Calculated properties

| Compound | Symmetry | Case | Functional | Magnetic moment [μB/atom] |
|---|---|---|---|---|
| monoclinic Co2AgNi5 | P2 | +1.5% biaxial strain in the (001) plane | MS-B86bl | 0.88 |
| orthorhombic Eu2Co3RuSi4 | C222 | +3% uniaxial strain along [010] | r²SCAN | 1.37 |
| tetragonal HfTaMn2 | P4/mmm | - | MGGAC | 0.11 |
| PrSCl | P4/nmm | - | PBEsol | 0.67 |